First-principles data

According to r²SCAN, Bi substituted at the W position in non-crystalline Ta40W35Si25 (mean over sites) (remark: a learned potential made the glass) has an electrons lost by Bi according to Bader charge analysis of -0.41 e, an atoms-in-molecules (AIM) volume of Bi of 21.1 Å³, a Bi magmom of 0 μB and a first-neighbour distance of the Bi atom of 2.65 Å.

According to r²SCAN, Bi diffusion via vacancies in HfN (space group Fm-3m) (on Hf's site, paired with a vacancy of Hf) has a Q_Bader(Bi), lowest-energy state of 1.48 e, a Bi magnetic moment in the lowest-energy configuration of 0 μB, a ΔV_rel (ground state) of 7.0 Å³ and a d_min(Bi-N) in the lowest-energy configuration of 2.24 Å.

At the r²SCAN level, Bi on the N site in MoN (space group Pnma) shows a QTAIM atomic charge q(Bi) of -0.30 e, a μ(Bi) of 0 μB, a relaxation volume of 22.9 Å³, a closest Bi-Mo contact of 2.48 Å and a closest Bi-N contact of 2.88 Å.

At the r²SCAN level, Bi on Ti's site in TiSi2 (space group Cmcm) shows a QTAIM atomic charge q(Bi) of 0.49 e, a μ(Bi) of 0 μB, a relaxation volume of 24.4 Å³, a closest Bi-Si contact of 2.74 Å and a closest Bi-Ti contact of 3.53 Å.